Formula	Space group	System	Functional	Result
Ge4SiC	P3m1	-	DFT (PBEsol)	DOS within ~0.2 eV of EF 0.151 states/eV per atom
Rh2CuAl3	P4/mmm	-	vdW-DF3-opt1	DOS within ~0.2 eV of EF 0.241 states/eV per atom
Pd4Cu3Ge	I4/mmm	+2.4% biaxial (001) strain at constant perpendicular cell length	r2SCAN-L	DOS within ~0.2 eV of EF 0.336 states/eV per atom
Ca2MgAg4Al3	P-4m2	-	TPSS	DOS within ~0.2 eV of EF 0.465 states/eV per atom
Co2AlSn2	P-3m1	-	r2SCAN+rVV10	DOS within ~0.2 eV of EF 0.325 states/eV per atom
Zr4PtSi4	C2/m	-	vdW-DF2	DOS within ~0.2 eV of EF 0.533 states/eV per atom
Al4N2AsSb	Pmm2	-2% (100) biaxial strain	r2SCAN+SOC	DOS within ~0.2 eV of EF 0.229 states/eV per atom
Zr3Se2Te4	P-3m1	-2.25% (0001) biaxial strain	DFT-LDA	DOS within ~0.2 eV of EF 0.307 states/eV per atom; half-trace of the in-plane stress tensor (compression negative) -2.587 GPa